First-principles data

Task: estimate the DFT-HSE06 result for AuCo3O6 (C2/m, #12).
Answer: calculated E_gap 2.15 eV

Task: estimate the DFT-r2SCAN result for MoTaO4 (I4_1md, #109).
Answer: calculated E_gap 0.62 eV

Q: What does DFT-HSE06 give for Cs4Er2InGaBr12 (P-1) (remark: 4f levels left out)?
A: The calculated E_gap is 3.67 eV.

Task: estimate the DFT-HSE06 result for In5KS8 (C2/m, #12).
Answer: calculated E_gap 2.33 eV